First-principles data

MACE-MPA-0 (machine-learned potential) run on LaAgO (space group P4/nmm) finished: ΔHf = -2.1 eV per atom
rev-vdW-DF2 run on TiMnTe4 (space group C2/m) finished: ΔHf = -0.4 eV per atom
r2SCAN run on Sn2CdS3 (space group Cmmm), Cmmm order finished: ΔHf = -0.5 eV per atom
HSE06+D3(BJ) run on C4H10N2Se4 (space group P21/c) finished: ΔHf = 0.0 eV per atom
r2SCAN run on Cu2AlGaTe4 (space group Pc) finished: ΔHf = -0.4 eV per atom
WC run on HfMn2Cu (space group P4/mmm) finished: ΔHf = 0.2 eV per atom
SevenNet-0 (machine-learned potential) run on RhCo3Ni2 (space group Amm2) finished: ΔHf = 0.0 eV per atom
LDA run on Ca2AlNbO6 (space group Fm-3m) (remark: doubtful: it includes the strain energy of another functional's geometry) finished: ΔHf = -3.4 eV per atom
PET-OMat-S (machine-learned potential) run on Ti4Mo5Al (space group P4/mmm) finished: ΔHf = -0.1 eV per atom
LDA run on ordered In0.5Ga0.5As (space group P3m1) (remark: doubtful: it includes the strain energy of another functional's geometry) finished: ΔHf = -0.2 eV per atom
PBEsol run on Hf6CuTeSe (space group P-6) finished: ΔHf = -0.5 eV per atom
PBEsol run on Ca2IrO4 (space group P4/mmm) finished: ΔHf = -1.9 eV per atom
r²SCAN-L run on Li2NbVSe4 (space group P-6m2) finished: ΔHf = -1.1 eV per atom
PBEsol run on WTiSiC3 (space group P3m1) finished: ΔHf = 0.1 eV per atom
PBEsol run on MnAg5 (space group Cmmm) finished: ΔHf = 0.1 eV per atom
PET-MAD-S 1.6 (machine-learned potential) run on Ti3S4Te2 (space group P-3m1) (remark: doubtful: it includes the strain energy of another functional's geometry) finished: ΔHf = -1.3 eV per atom
r²SCAN+SOC run on Na2MgBr2Cl2 (space group I4/mmm) finished: ΔHf = -1.9 eV per atom
PBEsol run on NbW2Al (space group I41/amd) finished: ΔHf = 0.1 eV per atom
SevenNet-l3i5 (machine-learned potential) run on CuSnF6 (space group I4/m) finished: ΔHf = -2.1 eV per atom
RPA@r²SCAN run on NbIrSi (space group F-43m) finished: ΔHf = -0.7 eV per atom
r2SCAN run on AuAgSn4 (space group Imma) finished: ΔHf = 0.0 eV per atom
RPA@r²SCAN run on LaCu3As2 (space group P-3m1) finished: ΔHf = -0.6 eV per atom
PET-OMat-S (machine-learned potential) run on Cu5Al6 (space group Immm) finished: ΔHf = -0.2 eV per atom
r²SCAN+rVV10 run on LaPtAl (space group C2/m) (remark: doubtful: it includes the strain energy of another functional's geometry) finished: ΔHf = -1.0 eV per atom
r²SCAN+SOC run on HfPo (space group Fm-3m) finished: ΔHf = 0.4 eV per atom
WC run on Pd3Se2 (space group Cmcm) (remark: doubtful: it includes the strain energy of another functional's geometry) finished: ΔHf = -0.2 eV per atom
MACE-MPA-0 (machine-learned potential) run on Ta4Pt3 (space group P6/mmm) finished: ΔHf = -0.5 eV per atom
BEEF-vdW run on Ca2MgAu2 (space group Immm) finished: ΔHf = -0.7 eV per atom
AM05 run on La2PdPtGa4Al8 (space group I4/mmm) (remark: doubtful: it includes the strain energy of another functional's geometry) finished: ΔHf = -0.7 eV per atom
PET-OMAD-S (machine-learned potential) run on Ta2Ti3Si4 (space group P21/c) finished: ΔHf = -0.8 eV per atom
HSE06 run on In2BiSe (space group Fd-3m) (remark: doubtful: it includes the strain energy of another functional's geometry) finished: ΔHf = -0.2 eV per atom
HSE06 run on Ir3CuAl6 (space group P3m1) (remark: doubtful: it includes the strain energy of another functional's geometry) finished: ΔHf = -0.8 eV per atom